a free-standing (111) film of 5 cation layers cut from polar orthorhombic (Pca21) Hf0.5Zr0.5O2, polar axis c, Hf and Zr in alternate planes, at -3% biaxial strain, bare, faces named by its polarization as cut; r2SCAN on r2SCAN+rVV10 geometries (remark: not checked against measurements; the film left that phase as it relaxed, and what it became depends on the search); surface excess energy per unit area, averaged over both sides and referenced to the equally strained crystal: 1.092 J/m^2; energy above the unstrained bulk P21/c phase: 439.9 meV per cation; difference in vacuum energy level, positively poled face minus negatively poled face: 0.37 eV
a free-standing (112) film of 8 cation layers cut from tetragonal (P42/nmc) HfO2, indexed on a 3.6 × 3.6 × 5.2 Å cell, at +3% biaxial strain, bare; one-shot HSE06 on r2SCAN+rVV10 orbitals and geometries (remark: not checked against measurements; the film left that phase as it relaxed, and what it became depends on the search); surface excess energy per unit area, averaged over both sides and referenced to the equally strained crystal: 1.054 J/m^2; energy above the unstrained bulk P21/c phase: 513.2 meV per cation
isolated slab with 8 metal-atom layers built from bulk ferroelectric Pca21 ZrO2 in the (011) orientation, polar axis: c, adsorbed H2O: 3 per face, cell area: 38 Å²; r2SCAN on r2SCAN+rVV10 geometries (remark: not checked against measurements; includes the effect of the field from its faces' net charge); surface excess energy per unit area relative to the parent crystal and gaseous H2O at 0 K, averaged over both sides: -0.022 J/m^2; energy with respect to the bulk monoclinic (P21/c) phase and isolated H2O at 0 K: 43.4 meV per cation